1. K2NiO3 (Cmcm): r²SCAN+U net spin moment 0.00 Bohr magnetons per atom
2. CeRuTl (P4/nmm): r2SCAN meta-GGA volume 23.5 Å³ per atom
3. HgIBr (Pna21): r²SCAN+rVV10 modulus of rigidity 4 GPa, E 12 GPa
4. Nb3Hg (Pm-3n): r2SCAN meta-GGA ΔEf 0.10 eV/atom
5. FeRuIrGa (F-43m): r2SCAN meta-GGA volume 13.4 Å³ per atom
6. Cs2NbF6 (C2/m): DFT (PBE) ΔEf -3.00 eV/atom
7. CrSbO4 (I41md): r²SCAN+U EFM − E_min (minimum over collinear and non-collinear orders) 9 meV per magnetic atom
8. B2 ScCd (Pm-3m): r2SCAN meta-GGA modulus of rigidity 36.7 GPa, E 94 GPa
9. LaNpN3 (Imma): r2SCAN meta-GGA net spin moment 0.00 Bohr magnetons per atom
10. CaFeMo2O8 (P2/c): r²SCAN+U (remark: the magnetic order is undecided) net spin moment 0.33 Bohr magnetons per atom
11. HgHf(BO3)2 (P1): r²SCANh calculated bandgap 3.42 eV
12. ScZn12 (I4/mmm): DFT (PBE) calculated density 6.90 g cm⁻³, E_compound − E_competing phases -6 meV atom⁻¹, cohesive energy of the solid 1.47 eV/atom, electronic density of states at the Fermi level N(EF) 0.21 per eV per atom